Simulation summary

Q: What does HSE06 on r²SCAN geometries give for an O atom (bonded to 1 In, 1 Ga and 1 Zn; 2.86 Å from the defect) at interstitial H (charge +1; as a hydroxyl; nearest metals Ga at 2.4 Å, In at 2.7 Å, Zn at 2.9 Å, In at 2.9 Å and Zn at 3.2 Å) in a-InGaZnO₄ at a low density of 4.75 g/cm³ (remark: such values missed their lab check; a learned potential made the glass)?
A: The C_Q (e²qQ/h) of ¹⁷O is 5.29 MHz.